Calculated properties

r2SCAN on HSE06 geometries gives Ga on Al's site next to Zn on Al's site in wurtzite AlN (space group P63mc) (charge 0, spin 1/2, about Cs symmetry, nucleus: Al with 4 N at 1.87 to 1.90 Å, 1.9 Å from the atom with the most spin) a ²⁷Al C_Q of 4.32 MHz and a local spin population from Voronoi analysis of -0.004 electrons.